At the derived from HSE06, and from the study of a defect (r2SCAN, against HSE06's band edges) level, the H interstitial in Sc₃O₄F (Cc) shows a H⁺ formation energy at the hydrogen donor level of 1.90 eV. According to r2SCAN meta-GGA, a Sn₂InCuCo₂Ta₂Hf(112̄0) slab (P3m1) (without spin polarization) has a surface energy of 2.21 J m-2. At the r2SCAN meta-GGA level, SmNiSb2 (P4/nmm) shows an average volume per atom of 23.0 Å³ per atom. At the r2SCAN+U level, Mo₄WAl₃O₂₀ (P1̄) (remark: the magnetic order is undecided) shows a net magnetic moment μ of 0.00 μB/atom. At the r2SCAN meta-GGA level, RbH₆Si₁₂C₁₂O₃I (P2₁/m) shows an average volume per atom of 12.5 Å³ per atom. According to r2SCAN+rVV10, HfSrAs₂ (R3̄m) has a bulk elastic modulus of 77 GPa. According to r2SCAN+rVV10, PtK₂O₂ (I4/mmm) has a net magnetic moment μ of 0.00 μB/atom. At the r2SCAN+rVV10 level, NbHgZn6 (Fm-3m) shows a computed electronic band gap of 0.00 eV. At the r2SCAN meta-GGA level, a neutral O monovacancy in Ru₂RbO₆ (P6₃/mcm) shows a vacancy-induced change in total magnetic moment of 0.07 Bohr magnetons. According to r2SCAN+rVV10, Ta13W6Pb (P4/mmm) has a density of 17.48 g/cm^3, a signed distance to the hull of all other phases (positive above) of 62 meV atom⁻¹, a cohesive energy per atom of 8.11 eV atom⁻¹ and a density of states at the Fermi energy of 0.88 per eV per atom. At the r2SCAN meta-GGA level, ZrHfSc₂CN₃ (R3m) shows a computed electronic band gap of 0.00 eV. According to r2SCAN+rVV10, the (001) surface of N3SO2F (Cc) has a surface energy of 0.17 J m-2. According to r2SCAN+U, LaBi₇Fe₆B₁₄O₄₂ (R3̄) has a formation energy of -2.21 eV atom⁻¹. According to r2SCAN+rVV10, the (100) surface of HfGe2O6 (C2/c) (remark: about 0.7 eV less on a face of like energy) has an EA (semi-local DFT) of 3.66 eV and a semi-local DFT ionization potential (IP) of 8.31 eV. According to r2SCAN meta-GGA, ordered Sn₀.₂₅Ge₀.₆₂₅Si₀.₁₂₅ (C2/m) has an average volume per atom of 25.8 Å³ per atom. According to r2SCAN+rVV10, NaSr2Ni2Zn (P-3m1) has a formation energy of -0.09 eV atom⁻¹. According to r2SCAN meta-GGA, La6Cu5Sb8 (P2221) has a formation energy of -0.98 eV atom⁻¹. At the r2SCANh level, PdCo₄Y₈Si₄I₇ (R3m) shows a computed electronic band gap of 0.00 eV. According to HSE06 hybrid DFT, Bi₂Ca₄Se (Fd3̄m) has a computed direct band gap of 0.72 eV and a computed E_gap with SO coupling of 0.33 eV. At the r2SCAN+rVV10 level, Ta₃Ba₂TlO₁₀ (P4/mmm) shows an average volume per atom of 15.1 Å³ per atom. At the r2SCAN+rVV10 level, a neutral Se monovacancy in CdBaSe₂ (Pnma) shows a vacancy-induced change in total magnetic moment of 0.00 Bohr magnetons. At the r2SCAN+rVV10 level, ReN₂H (P6₃mc) shows an average volume per atom of 8.8 Å³ per atom. According to HSE06 hybrid DFT, MgHo₂GeO₆ (P2₁/c) has an average volume per atom of 10.8 Å³ per atom. At the r2SCAN, Reuss's bound at 300 K level, hematite (Fe₂O₃) shows a r2SCAN Reuss-averaged bulk modulus at 300 K of 202.1 GPa. Measurements on it find a bulk modulus of 206.6 GPa (corundum).